Simulation summary

At the DFT (r2SCAN) level, a neutral Pd vacancy in Zr4PdAu (P4/mmm) (24-atom cell) shows an average outward relaxation of the first-neighbor shell around the defect of -0.045 Å and a largest displacement magnitude among host-lattice atoms of 0.045 Å.

According to DFT (r2SCAN), Pt substituting for Ni (site 1 of 3) in Ni3Bi2Se2 (C2/m) (1 in 12) has a substitution energy E_sub of -0.19 eV.

According to DFT (PBEsol), a neutral vacancy on the P sublattice (site 6 of 6) in Ga2B5P6Sb (R3m) (42-site supercell, all Δμ = 0 relative to the elemental phases) has an E_form of 1.19 eV.

According to DFT (PBEsol), S incorporated on the P sublattice in B4PAs2Sb (Pmm2) (1 of 8 replaced) has a substitution energy E_sub of 1.79 eV.

At the DFT (r2SCAN) level, As incorporated on the Se sublattice in HgGa2S2Se2 (C2) (with 10% arsenic) shows a total spin magnetic moment of the cell of 1 μB and a largest local spin magnetic moment μ_spin of 0.415 μB.

At the r2SCAN+SOC level, a neutral vacancy on the Cu sublattice (next to 9 Al and 3 Mo) in W-Mo-Cu-Al compound WMoCu2Al8 (P312) (36-site supercell, all Δμ = 0 relative to the elemental phases) (remark: doubtful: it includes the strain energy of another functional's geometry) shows an E_form of 1.22 eV.

According to hybrid DFT (HSE06), Sr incorporated on the Ba sublattice in Ba2P (barium phosphide) (Cmce) (1 of 16 replaced) (remark: doubtful: the cells may differ in a second way, such as a distortion that only some of them made, so their differences needn't come from the stated change) has a density of states within about 0.4 eV of the Fermi energy of 0.427 states/eV per atom.

At the hybrid DFT (HSE06) level, Ca4BiTe2I (I4/mmm) shows a calculated largest spacing between adjacent energy levels near the Fermi level of 1.738 eV and a calculated energy separation between the highest filled and lowest empty states of 1.738 eV.

At the r2SCAN+rVV10 level, Pb substituting for In in ZrZnInAl (Pmmm) (1 in 8) shows a substitution energy E_sub of 0.99 eV.

At the hybrid DFT (HSE06) level, the (1 0 0) facet of Fe-Co compound Fe3Co (P4/nmm) (film thickness 7.0 Å) shows a calculated electronic band gap of 0.00 eV.

According to DFT (PBEsol), the (1 0 0) facet of Ba-Zn-Al compound BaZn2Al5 (Immm) (film thickness 6.3 Å) (remark: doubtful) has a density of states within about 0.2 eV of the Fermi energy of 0.425 states/eV per atom.

According to hybrid DFT (HSE06), As incorporated on the O sublattice in Ba2LaRuO6 (barium lanthanum ruthenium oxide) (R-3) (1 of 18 replaced) (remark: not the ground state) has a total spin magnetic moment of the cell of 8 μB and a largest local spin magnetic moment μ_spin of 1.856 μB.